First-principles data

Crystal & Space group & System & Theory & Remark & Result \\
\hline
Pt$_{6}$HfSc & P6$_{3}$/mmc, #194 & - & DFT-r2SCAN & - & calculated band gap 0.0 eV \\
orthorhombic BaHo$_{2}$NiO$_{5}$ & #71 & temperature: 300, mass of: Ni, mass: 12.0 & Boltzmann equation in r2SCAN+U, with Ni's mass set to 12 & without scattering by spins & lattice thermal conductivity along b at 300 K by the Boltzmann equation in r2SCAN+U, with one element's mass changed 3.84 W/(m K); lattice thermal conductivity along c at 300 K by the Boltzmann equation in r2SCAN+U, with one element's mass changed 3.20 W/(m K) \\
CdAg$_{2}$SiTe$_{4}$ & I$\bar{4}$, #82 & carriers: electrons & HSE06 with spin-orbit coupling where it matters, at 300 K & - & density-of-states mass of the electrons in HSE06 0.12 mₑ \\
(110) SnCu$_{2}$Tl$_{2}$Te$_{4}$ surface & Fmm2, #42 & - & DFT-r2SCAN & - & surface energy 0.2 J/m2 \\